Simulation summary

[HSE06] Ca2Ta2O7 in Fd-3m, Ga substituting for Ca, 1 in 8 (remark: doubtful: it includes the strain energy of another functional's geometry): substitution energy E_sub = 4.93 eV
[SOGGA11] B2 Co3 O6 in Pnnm, Al dopant on a Co site (site 1 of 2), site fraction 1/12 (remark: not the ground state; doubtful: it includes the strain energy of another functional's geometry): substitution energy E_sub = -4.49 eV
[MACE-MPA-0 (machine-learned potential)] In2 N1 P1 in P3m1, Ge dopant on an In site (site 2 of 6), site fraction 1/18: substitution energy E_sub = -0.14 eV
[r2SCAN+rVV10] F6 Mn1 Ni1 in R-3, Sn dopant on a Mn site, site fraction 1/4: substitution energy E_sub = 0.00 eV
[PET-OMAD-S (machine-learned potential)] Al2 Ca1 La1 Si2 in P-3m1, Hf dopant on a Ca site, site fraction 1/4: substitution energy E_sub = 0.68 eV
[r2SCAN+D4] Cd3 S3 Se1 Zn1 in Amm2, In dopant on a Cd site (next to 2 S and 2 Se), site fraction 1/12 (remark: doubtful: it includes the strain energy of another functional's geometry): substitution energy E_sub = 0.94 eV
[TM] Al1 Nb1 O5 Sr1 in C2/c, Ta dopant on a Nb site, site fraction 1/4 (remark: doubtful: it includes the strain energy of another functional's geometry): substitution energy E_sub = -0.63 eV
[r2SCAN+rVV10] Cd1 Mg1 Se2 in P3m1, P dopant on a Se site (site 5 of 6), site fraction 1/24: substitution energy E_sub = 3.15 eV